Computed values

## CuF6Ta in I4/m
DFT (r2SCAN) results
shortest Ta–F bond length: 1.91 Å
shortest Cu–F bond length: 2.17 Å

## HfTiC2 in P4/mmm
DFT (r2SCAN) results
shortest Hf–C bond length: 2.24 Å
shortest Ti–C bond length: 2.24 Å

## Ca3Cu2Sn2P4 in P-3m1
r2SCAN+rVV10 results
shortest Cu–P bond length: 2.30 Å
shortest Sn–P bond length: 2.69 Å
shortest Ca–P bond length: 2.92 Å

## Fe4GaGeIr2 in P-4m2
DFT (r2SCAN) results
shortest Fe–Ir bond length: 2.55 Å
shortest Ir–Ge bond length: 2.55 Å
shortest Fe–Fe bond length: 2.56 Å
shortest Fe–Ga bond length: 2.56 Å

## BaCaGaPt in Amm2
DFT (r2SCAN) results
shortest Pt–Ga bond length: 2.51 Å
shortest Ca–Pt bond length: 2.92 Å
shortest Ba–Ga bond length: 3.42 Å

## Ca2S4Sn in Pbam
DFT (r2SCAN) results
shortest Sn–S bond length: 2.49 Å
shortest Ca–S bond length: 2.81 Å

## CuMgZn in Imma
DFT (r2SCAN) results
shortest Cu–Zn bond length: 2.50 Å
shortest Mg–Cu bond length: 2.91 Å

## Pr2Pd2In in P4/mbm
DFT (r2SCAN) results
shortest Pd–Pd bond length: 2.81 Å
shortest Pr–Pd bond length: 2.94 Å
shortest Pd–In bond length: 3.10 Å

## Cu4HfSc in F-43m
DFT (r2SCAN) results
shortest Cu–Cu bond length: 2.50 Å
shortest Hf–Cu bond length: 2.93 Å
shortest Sc–Cu bond length: 2.93 Å

## Mn3MoV4 in P4/mmm
DFT (r2SCAN) results
shortest V–Mn bond length: 2.57 Å
shortest V–Mo bond length: 2.62 Å

## La2Mg4PtCu in Amm2
DFT (r2SCAN) results
shortest Mg–Cu bond length: 2.78 Å
shortest Mg–Pt bond length: 2.80 Å
shortest La–Pt bond length: 2.94 Å
shortest La–Cu bond length: 2.97 Å

## K3S2Se2Ta in Fmm2
r2SCAN+rVV10 results
shortest Ta–S bond length: 2.26 Å
shortest Ta–Se bond length: 2.43 Å
shortest K–S bond length: 3.13 Å

## Cu4GaLa in F-43m
DFT (r2SCAN) results
shortest Cu–Cu bond length: 2.52 Å
shortest Cu–Ga bond length: 2.99 Å
shortest La–Cu bond length: 3.00 Å

## BaF8Hg2 in C2
DFT (r2SCAN) results
shortest Hg–F bond length: 2.06 Å
shortest Ba–F bond length: 2.69 Å

## ordered Cs0.5Rb0.5CuS in P21/m
r2SCAN+rVV10 results
shortest Cu–S bond length: 2.14 Å
shortest Rb–S bond length: 3.32 Å
shortest Cs–S bond length: 3.46 Å

## PbCuCmSe3 in Cmcm
r2SCAN+rVV10 results
shortest Cu–Se bond length: 2.44 Å
nearest-neighbour distance d(Cm–Se): 2.89 Å
shortest Pb–Se bond length: 3.11 Å